Pca2_1 ZrO₂ (001) slab in vacuum (6 cation layers), polar axis [001], (1×2) slab, 2 OH⁻/H⁺ adsorbed on the positive/negative faces and 1 Zr-site Si per 53 Å² cell, dopants in the first cation layer of the positively polarized face | r²SCAN+rVV10 (remark: this method missed its lab check) | energy of segregation from the middle of the slab (negative if exothermic): -1.124 eV per Si